amorphous-phase InGaZnO4, O atom (neighbours Ga at 1.91 Å (which has 5 O), Zn at 2.11 Å (4 O), In at 2.12 Å (6 O), In at 2.44 Å (6 O)), quenched, defect-free, sample ID 7, 1 eV broadening applied, energy calibrant: measured ZnO peak by LAK with a full core hole on r2SCAN geometries (remark: not checked against measurements; a learned potential made the glass) => peak cross-section of the O K-edge absorption (1st of 3 peaks) 1.05 Mb, peak cross-section of the O K-edge absorption (2nd of 3 peaks) 0.97 Mb, peak cross-section of the O K-edge absorption (3rd of 3 peaks) 0.26 Mb